- Sr2AgAs in Amm2: r2SCAN+rVV10 Drude plasma frequency 0.53 eV, RMS Fermi velocity 2.23 ×10⁵ m/s, product of resistivity and mean free path 428 ×10⁻¹⁶ Ω m², minimum plasma energy ħω_p 0.40 eV, largest intraband plasma frequency 0.70 eV, resistivity × MFP along the best axis 272 ×10⁻¹⁶ Ω m²
- Y2Rh4Ge3 in Cmce: r²SCAN Drude plasma frequency 2.50 eV, RMS Fermi velocity 2.91 ×10⁵ m/s, product of resistivity and mean free path 24.8 ×10⁻¹⁶ Ω m², minimum plasma energy ħω_p 2.12 eV, largest intraband plasma frequency 2.94 eV, resistivity × MFP along the best axis 18.5 ×10⁻¹⁶ Ω m²
- Co3InSn5 in P6/mmm: r²SCAN Drude plasma frequency 3.95 eV, RMS Fermi velocity 4.42 ×10⁵ m/s, product of resistivity and mean free path 15.3 ×10⁻¹⁶ Ω m², minimum plasma energy ħω_p 3.77 eV, largest intraband plasma frequency 4.28 eV, resistivity × MFP along the best axis 13.6 ×10⁻¹⁶ Ω m²
- SrRhZnGa in R3m: r²SCAN Drude plasma frequency 5.05 eV, RMS Fermi velocity 7.09 ×10⁵ m/s, product of resistivity and mean free path 14.9 ×10⁻¹⁶ Ω m², minimum plasma energy ħω_p 2.52 eV, largest intraband plasma frequency 5.93 eV, resistivity × MFP along the best axis 11.4 ×10⁻¹⁶ Ω m²
- PdIn5S8 in F-43m: r²SCAN Drude plasma frequency 1.33 eV, RMS Fermi velocity 2.02 ×10⁵ m/s, product of resistivity and mean free path 63.6 ×10⁻¹⁶ Ω m², degree of transport spin polarisation -90 %
- Mo2Fe3Ge in R-3m: r²SCAN Drude plasma frequency 3.85 eV, RMS Fermi velocity 3.83 ×10⁵ m/s, product of resistivity and mean free path 13.5 ×10⁻¹⁶ Ω m², minimum plasma energy ħω_p 3.43 eV, largest intraband plasma frequency 4.04 eV, resistivity × MFP along the best axis 12.3 ×10⁻¹⁶ Ω m²
- MoPd12Au3 in P4/mmm: r²SCAN Drude plasma frequency 3.28 eV, RMS Fermi velocity 2.74 ×10⁵ m/s, product of resistivity and mean free path 15.5 ×10⁻¹⁶ Ω m², minimum plasma energy ħω_p 2.31 eV, largest intraband plasma frequency 3.67 eV, resistivity × MFP along the best axis 13.0 ×10⁻¹⁶ Ω m²
- HfCoGa in P-62m: r²SCAN Drude plasma frequency 2.60 eV, RMS Fermi velocity 2.60 ×10⁵ m/s, product of resistivity and mean free path 21.2 ×10⁻¹⁶ Ω m², minimum plasma energy ħω_p 2.20 eV, largest intraband plasma frequency 3.26 eV, resistivity × MFP along the best axis 15.8 ×10⁻¹⁶ Ω m²
- TiPd2Au in Pmmn: r²SCAN Drude plasma frequency 4.05 eV, RMS Fermi velocity 4.42 ×10⁵ m/s, product of resistivity and mean free path 14.1 ×10⁻¹⁶ Ω m², minimum plasma energy ħω_p 3.12 eV, largest intraband plasma frequency 4.45 eV, resistivity × MFP along the best axis 11.4 ×10⁻¹⁶ Ω m²
- YMgSn3 in Pbcm: r²SCAN Drude plasma frequency 4.24 eV, RMS Fermi velocity 6.10 ×10⁵ m/s, product of resistivity and mean free path 18.8 ×10⁻¹⁶ Ω m², minimum plasma energy ħω_p 3.21 eV, largest intraband plasma frequency 4.89 eV, resistivity × MFP along the best axis 16.1 ×10⁻¹⁶ Ω m²
- EuPt4Ag in F-43m: r²SCAN Drude plasma frequency 3.92 eV, RMS Fermi velocity 3.75 ×10⁵ m/s, product of resistivity and mean free path 14.2 ×10⁻¹⁶ Ω m², degree of transport spin polarisation -23 %
- La2Pt4ZnSi3 in P-4m2: r²SCAN Drude plasma frequency 4.04 eV, RMS Fermi velocity 4.92 ×10⁵ m/s, product of resistivity and mean free path 16.0 ×10⁻¹⁶ Ω m², minimum plasma energy ħω_p 2.30 eV, largest intraband plasma frequency 4.67 eV, resistivity × MFP along the best axis 12.2 ×10⁻¹⁶ Ω m²
- Hf2ZrPd2Cu2As4 in Pm: r²SCAN Drude plasma frequency 2.27 eV, RMS Fermi velocity 3.09 ×10⁵ m/s, product of resistivity and mean free path 31.1 ×10⁻¹⁶ Ω m², minimum plasma energy ħω_p 2.09 eV, largest intraband plasma frequency 2.55 eV, resistivity × MFP along the best axis 26.7 ×10⁻¹⁶ Ω m²
- Ca4PtBiO in I4mm: r2SCAN+rVV10 Drude plasma frequency 2.36 eV, RMS Fermi velocity 3.70 ×10⁵ m/s, product of resistivity and mean free path 35.7 ×10⁻¹⁶ Ω m², minimum plasma energy ħω_p 1.02 eV, largest intraband plasma frequency 2.80 eV, resistivity × MFP along the best axis 26.2 ×10⁻¹⁶ Ω m²
- Ca2MgIn8 in P4/mmm: r²SCAN Drude plasma frequency 5.81 eV, RMS Fermi velocity 9.14 ×10⁵ m/s, product of resistivity and mean free path 14.0 ×10⁻¹⁶ Ω m², minimum plasma energy ħω_p 5.74 eV, largest intraband plasma frequency 5.95 eV, resistivity × MFP along the best axis 13.1 ×10⁻¹⁶ Ω m²
- BaRhZn3 in C2/m: r²SCAN Drude plasma frequency 3.38 eV, RMS Fermi velocity 4.28 ×10⁵ m/s, product of resistivity and mean free path 20.6 ×10⁻¹⁶ Ω m², minimum plasma energy ħω_p 2.25 eV, largest intraband plasma frequency 4.24 eV, resistivity × MFP along the best axis 15.0 ×10⁻¹⁶ Ω m²
- monoclinic W18O49: r2SCAN+U Drude plasma frequency 2.92 eV, RMS Fermi velocity 6.83 ×10⁵ m/s, product of resistivity and mean free path 40.7 ×10⁻¹⁶ Ω m², minimum plasma energy ħω_p 0.15 eV, largest intraband plasma frequency 5.01 eV, resistivity × MFP along the best axis 13.9 ×10⁻¹⁶ Ω m²
- AgZnGa2 in P4/mmm: r²SCAN Drude plasma frequency 9.85 eV, RMS Fermi velocity 14.3 ×10⁵ m/s, product of resistivity and mean free path 7.55 ×10⁻¹⁶ Ω m², minimum plasma energy ħω_p 9.43 eV, largest intraband plasma frequency 10.06 eV, resistivity × MFP along the best axis 7.18 ×10⁻¹⁶ Ω m²
- FeRhPdPt in I-4m2: r²SCAN Drude plasma frequency 4.76 eV, RMS Fermi velocity 4.85 ×10⁵ m/s, product of resistivity and mean free path 12.5 ×10⁻¹⁶ Ω m², minimum plasma energy ħω_p 4.68 eV, largest intraband plasma frequency 4.91 eV, resistivity × MFP along the best axis 10.8 ×10⁻¹⁶ Ω m²
- Ag2AlGeSe4 in I-4: r2SCAN+rVV10 Drude plasma frequency 1.34 eV, RMS Fermi velocity 2.24 ×10⁵ m/s, product of resistivity and mean free path 68.6 ×10⁻¹⁶ Ω m², minimum plasma energy ħω_p 1.02 eV, largest intraband plasma frequency 1.47 eV, resistivity × MFP along the best axis 58.0 ×10⁻¹⁶ Ω m²
- La4RuRh2 in C2/m: r²SCAN Drude plasma frequency 2.61 eV, RMS Fermi velocity 3.71 ×10⁵ m/s, product of resistivity and mean free path 29.1 ×10⁻¹⁶ Ω m², minimum plasma energy ħω_p 2.15 eV, largest intraband plasma frequency 3.13 eV, resistivity × MFP along the best axis 20.7 ×10⁻¹⁶ Ω m²
- ScWCr in Imma: r²SCAN Drude plasma frequency 3.00 eV, RMS Fermi velocity 2.48 ×10⁵ m/s, product of resistivity and mean free path 14.8 ×10⁻¹⁶ Ω m², minimum plasma energy ħω_p 1.71 eV, largest intraband plasma frequency 4.14 eV, resistivity × MFP along the best axis 8.65 ×10⁻¹⁶ Ω m²
- LaSc2MgPt2 in P-3m1: r²SCAN Drude plasma frequency 3.41 eV, RMS Fermi velocity 3.61 ×10⁵ m/s, product of resistivity and mean free path 16.4 ×10⁻¹⁶ Ω m², minimum plasma energy ħω_p 3.31 eV, largest intraband plasma frequency 3.59 eV, resistivity × MFP along the best axis 13.4 ×10⁻¹⁶ Ω m²
- Rh2CrGa in I4/mmm: r²SCAN Drude plasma frequency 2.28 eV, RMS Fermi velocity 2.57 ×10⁵ m/s, product of resistivity and mean free path 27.3 ×10⁻¹⁶ Ω m², minimum plasma energy ħω_p 1.64 eV, largest intraband plasma frequency 3.21 eV, resistivity × MFP along the best axis 16.2 ×10⁻¹⁶ Ω m²
- Sn2Te3 in Pnma: r2SCAN+rVV10 Drude plasma frequency 1.05 eV, RMS Fermi velocity 3.77 ×10⁵ m/s, product of resistivity and mean free path 187 ×10⁻¹⁶ Ω m², minimum plasma energy ħω_p 0.38 eV, largest intraband plasma frequency 1.68 eV, resistivity × MFP along the best axis 79.2 ×10⁻¹⁶ Ω m²
- NbVC2 in R-3m: r²SCAN Drude plasma frequency 4.71 eV, RMS Fermi velocity 4.63 ×10⁵ m/s, product of resistivity and mean free path 10.8 ×10⁻¹⁶ Ω m², minimum plasma energy ħω_p 4.65 eV, largest intraband plasma frequency 4.73 eV, resistivity × MFP along the best axis 10.7 ×10⁻¹⁶ Ω m²
- Ba6Si5N2 in Pmmn: r²SCAN Drude plasma frequency 1.73 eV, RMS Fermi velocity 4.05 ×10⁵ m/s, product of resistivity and mean free path 69.6 ×10⁻¹⁶ Ω m², minimum plasma energy ħω_p 0.43 eV, largest intraband plasma frequency 2.93 eV, resistivity × MFP along the best axis 24.9 ×10⁻¹⁶ Ω m²
- CaPd4Ga2Al in R-3m: r²SCAN Drude plasma frequency 5.97 eV, RMS Fermi velocity 7.76 ×10⁵ m/s, product of resistivity and mean free path 11.4 ×10⁻¹⁶ Ω m², minimum plasma energy ħω_p 4.98 eV, largest intraband plasma frequency 6.41 eV, resistivity × MFP along the best axis 10.2 ×10⁻¹⁶ Ω m²
- MgNiIn in Fddd: r²SCAN Drude plasma frequency 4.08 eV, RMS Fermi velocity 6.84 ×10⁵ m/s, product of resistivity and mean free path 21.5 ×10⁻¹⁶ Ω m², minimum plasma energy ħω_p 3.15 eV, largest intraband plasma frequency 4.62 eV, resistivity × MFP along the best axis 18.1 ×10⁻¹⁶ Ω m²
- Ti5In2Sb in I4/mmm: r²SCAN Drude plasma frequency 2.52 eV, RMS Fermi velocity 2.28 ×10⁵ m/s, product of resistivity and mean free path 19.1 ×10⁻¹⁶ Ω m², minimum plasma energy ħω_p 1.76 eV, largest intraband plasma frequency 2.82 eV, resistivity × MFP along the best axis 15.3 ×10⁻¹⁶ Ω m²
- W2Rh3B5 in Imm2: r²SCAN Drude plasma frequency 3.97 eV, RMS Fermi velocity 4.29 ×10⁵ m/s, product of resistivity and mean free path 14.3 ×10⁻¹⁶ Ω m², minimum plasma energy ħω_p 3.57 eV, largest intraband plasma frequency 4.30 eV, resistivity × MFP along the best axis 11.2 ×10⁻¹⁶ Ω m²
- CaNi4In2 in I4/mcm: r²SCAN Drude plasma frequency 3.29 eV, RMS Fermi velocity 3.07 ×10⁵ m/s, product of resistivity and mean free path 15.1 ×10⁻¹⁶ Ω m², minimum plasma energy ħω_p 2.68 eV, largest intraband plasma frequency 4.25 eV, resistivity × MFP along the best axis 8.80 ×10⁻¹⁶ Ω m²